Calculated properties

crystal, space group, system, method, remark, lowest principal value of the saddle's elastic dipole less the ground state's orientation average (positive if it expands the crystal) [eV], middle principal value of the saddle's elastic dipole less the ground state's orientation average (positive if it expands the crystal) [eV], highest principal value of the saddle's elastic dipole less the ground state's orientation average (positive if it expands the crystal) [eV]
monoclinic hafnia, #14, "diffusion of interstitial arsenic, path: the lowest for long-range travel along one line, charge +3", DFT (r2SCAN), not checked against measurements, 1.8, 5.6, 8.8
β-silicon nitride, #176, "diffusion of interstitial iron, path: the lowest for long-range travel along one line, charge +1", DFT-PBEsol, the supercell may bias an open shell's anisotropy; not checked against measurements, -1.2, 0.9, 3.8
baddeleyite (zirconium dioxide), -, "diffusion of interstitial indium, path: the lowest for long-range travel within one plane, charge +3", hybrid DFT (HSE06), a rival form or path lies close; not checked against measurements, 5.4, 12.8, 18.7
β-gallium(III) oxide, -, "diffusion of interstitial sulfur, path: the lowest for long-range travel along one line, charge +2", DFT (r2SCAN), a rival form or path lies close; not checked against measurements, -14.3, -1.3, 3.8
MnP-type nickel monosilicide, -, "vacancy-mediated platinum diffusion on the nickel sublattice, path: the lowest for long-range travel along one line", RPBE, a rival form or path lies close; not checked against measurements, 0.4, 3.6, 6.1
3C-silicon carbide, #216, "diffusion of interstitial platinum, path: the lowest for long-range travel, charge 0", hybrid DFT (HSE06), not checked against measurements, -13.9, -5.6, 24.1